Calculations on langasite-type Ga₂Ba₃Ge₄O₁₄ with r2SCAN yield a root-mean-square displacement of oxygen along the c axis at 298 K of 0.087 Å and a 298 K rms displacement ⟨u_⊥c²⟩^(1/2) of oxygen atoms of 0.093 Å.
Calculations on rhombohedral NiPbSr₃O₆ (R3̄c, rhombohedral) with r2SCAN+U yield a root-mean-square displacement of strontium along the c axis at 298 K of 0.080 Å, a 298 K rms displacement ⟨u_⊥c²⟩^(1/2) of strontium atoms of 0.075 Å, a root-mean-square displacement of lead along the c axis at 298 K of 0.056 Å, a 298 K rms displacement ⟨u_⊥c²⟩^(1/2) of lead atoms of 0.067 Å, a root-mean-square displacement of nickel along the c axis at 298 K of 0.059 Å and a 298 K rms displacement ⟨u_⊥c²⟩^(1/2) of nickel atoms of 0.070 Å.
With r2SCAN, we obtain for monoclinic lutetium pyrosilicate (C2/m, monoclinic) an rms displacement u_rms of Lu along [100] at T = 298 K of 0.062 Å, an rms displacement of Lu along the b axis at 298 K of 0.062 Å, a root-mean-square displacement of lutetium along the c axis at 298 K of 0.072 Å, an rms displacement u_rms of Si along [100] at T = 298 K of 0.060 Å, an rms displacement of Si along the b axis at 298 K of 0.068 Å and a root-mean-square displacement of silicon along the c axis at 298 K of 0.060 Å.
With r2SCAN, we obtain for Zr6CuBi2 (P-62m) a root-mean-square displacement of zirconium along the c axis at 298 K of 0.082 Å, a 298 K rms displacement ⟨u_⊥c²⟩^(1/2) of zirconium atoms of 0.072 Å, a root-mean-square displacement of copper along the c axis at 298 K of 0.077 Å, a 298 K rms displacement ⟨u_⊥c²⟩^(1/2) of copper atoms of 0.087 Å, a root-mean-square displacement of bismuth along the c axis at 298 K of 0.073 Å and a 298 K rms displacement ⟨u_⊥c²⟩^(1/2) of bismuth atoms of 0.070 Å.
With r2SCAN+U, we obtain for Ca2TaMoO6 (P21/c) an rms displacement u_rms of Ca along [100] at T = 298 K of 0.081 Å, an rms displacement of Ca along the b axis at 298 K of 0.078 Å, a root-mean-square displacement of calcium along the c axis at 298 K of 0.086 Å, an rms displacement u_rms of Ta along [100] at T = 298 K of 0.054 Å, an rms displacement of Ta along the b axis at 298 K of 0.052 Å and a root-mean-square displacement of tantalum along the c axis at 298 K of 0.054 Å.
With r2SCAN, we obtain for orthorhombic AlScSr₂S₅ (Cmc2₁, orthorhombic) an rms displacement u_rms of Al along [100] at T = 298 K of 0.086 Å, an rms displacement of Al along the b axis at 298 K of 0.097 Å, a root-mean-square displacement of aluminum along the c axis at 298 K of 0.098 Å, an rms displacement u_rms of S along [100] at T = 298 K of 0.090 Å, an rms displacement of S along the b axis at 298 K of 0.098 Å and a root-mean-square displacement of sulfur along the c axis at 298 K of 0.099 Å.
Calculations on hexagonal In₂Pd₃Ca (P6₃/mmc, hexagonal) with r2SCAN yield a root-mean-square displacement of calcium along the c axis at 298 K of 0.091 Å, a 298 K rms displacement ⟨u_⊥c²⟩^(1/2) of calcium atoms of 0.100 Å, a root-mean-square displacement of palladium along the c axis at 298 K of 0.110 Å, a 298 K rms displacement ⟨u_⊥c²⟩^(1/2) of palladium atoms of 0.092 Å, a root-mean-square displacement of indium along the c axis at 298 K of 0.107 Å and a 298 K rms displacement ⟨u_⊥c²⟩^(1/2) of indium atoms of 0.085 Å.
With r2SCAN+rVV10, we obtain for monoclinic AuRbBr₂Cl₂ (C2/c, monoclinic) an rms displacement u_rms of Br along [100] at T = 298 K of 0.198 Å, an rms displacement of Br along the b axis at 298 K of 0.159 Å, a root-mean-square displacement of bromine along the c axis at 298 K of 0.172 Å, an rms displacement u_rms of Cl along [100] at T = 298 K of 0.173 Å, an rms displacement of Cl along the b axis at 298 K of 0.188 Å and a root-mean-square displacement of chlorine along the c axis at 298 K of 0.183 Å.
Calculations on monoclinic AlCs₆Sb₃ (P2₁/m, monoclinic) with r2SCAN+rVV10 yield an rms displacement u_rms of Cs along [100] at T = 298 K of 0.178 Å, an rms displacement of Cs along the b axis at 298 K of 0.165 Å, a root-mean-square displacement of cesium along the c axis at 298 K of 0.177 Å, an rms displacement u_rms of Al along [100] at T = 298 K of 0.133 Å, an rms displacement of Al along the b axis at 298 K of 0.127 Å and a root-mean-square displacement of aluminum along the c axis at 298 K of 0.131 Å.
Calculations on rhombohedral InCdPSe (R3m, rhombohedral) with r2SCAN+rVV10 yield a root-mean-square displacement of cadmium along the c axis at 298 K of 0.125 Å, a 298 K rms displacement ⟨u_⊥c²⟩^(1/2) of cadmium atoms of 0.143 Å, a root-mean-square displacement of indium along the c axis at 298 K of 0.118 Å, a 298 K rms displacement ⟨u_⊥c²⟩^(1/2) of indium atoms of 0.108 Å, a root-mean-square displacement of phosphorus along the c axis at 298 K of 0.113 Å and a 298 K rms displacement ⟨u_⊥c²⟩^(1/2) of phosphorus atoms of 0.102 Å.
With r2SCAN+rVV10, we obtain for orthorhombic AuPClF₃ (Pnma, orthorhombic) an rms displacement u_rms of Au along [100] at T = 298 K of 0.153 Å, an rms displacement of Au along the b axis at 298 K of 0.161 Å, a root-mean-square displacement of gold along the c axis at 298 K of 0.165 Å, an rms displacement u_rms of P along [100] at T = 298 K of 0.150 Å, an rms displacement of P along the b axis at 298 K of 0.169 Å and a root-mean-square displacement of phosphorus along the c axis at 298 K of 0.151 Å.
Calculations on orthorhombic Mn₄LiO₈ (P2₁2₁2₁, orthorhombic) with r2SCAN+U yield an rms displacement u_rms of O along [100] at T = 298 K of 0.071 Å, an rms displacement of O along the b axis at 298 K of 0.070 Å and a root-mean-square displacement of oxygen along the c axis at 298 K of 0.072 Å.